According to r2SCAN+SOC, hole-type charge carriers in trigonal ordered Hg0.5Cd0.5Te (P3m1) (remark: The undoped crystal's own electrons and holes change the coefficient by 10 μV/K or more up to 10¹⁹ per cm³ at 300 K, up to 10¹⁹ at 600 K and up to 10²⁰ at 900 K, and the second set's often at heavier doping and lower temperature too. Those values, of which some even have their sign reversed, hang on the gap, and on giving electrons and holes the same relaxation time. r2SCAN usually makes a gap too narrow. HSE06 gives these bands a gap of 0.34 eV) has a (S²σ/τ)_max at T = 300 K of 4.0 ×10¹⁰ W/(m K² s), a (S²σ/τ)_max at T = 600 K of 12 ×10¹⁰ W/(m K² s) and a (S²σ/τ)_max at T = 900 K of 21 ×10¹⁰ W/(m K² s).